amorphous indium-zinc oxide (1:5 In:Zn), Zn atom (bonded to 4 O at 1.96 to 2.03 Å), quenched, defect-free, sample ID 5
functional: HSE06 on r2SCAN geometries
remark: such values missed their lab check; a learned potential made the glass; the sign means little, as η is near 1
C_Q(⁶⁷Zn): 7.4 MHz

amorphous InGaZnO_x (In/Ga/Zn molar ratio 2/1/2), Zn atom (bonded to 4 O; 3.77 Å from the defect) at interstitial H (charge +1; as a hydroxyl; nearest metals Zn at 2.4 Å, Zn at 2.5 Å, Zn at 2.5 Å, In at 2.6 Å and In at 3.0 Å)
functional: DFT (r2SCAN)
remark: such values missed their lab check; a learned potential made the glass; includes a lasting rearrangement of the glass
C_Q(⁶⁷Zn): 20.9 MHz
quadrupolar asymmetry: 0.82

amorphous indium-zinc oxide (1:2 In:Zn), Zn atom (bonded to 4 O at 1.96 to 2.04 Å) (the higher in coupling of 2 such), quenched, defect-free, sample ID 4
functional: DFT (r2SCAN)
remark: such values missed their lab check; a learned potential made the glass
C_Q(⁶⁷Zn): 17.9 MHz
quadrupolar asymmetry: 0.46

amorphous gallium-zinc oxide (1:2 Ga:Zn), Zn atom (bonded to 4 O; 3.70 Å from the defect) at an O vacancy with one H 2.1 Å away (charge +1; as H on metal; the missing O was bonded to 3 Ga; the metals nearest to the vacant site are Ga at 1.9 Å, Ga at 2.2 Å, Ga at 2.4 Å, Zn at 2.6 Å and Zn at 2.7 Å)
functional: LAK on r2SCAN geometries
remark: such values missed their lab check; a learned potential made the glass
C_Q(⁶⁷Zn): 18.8 MHz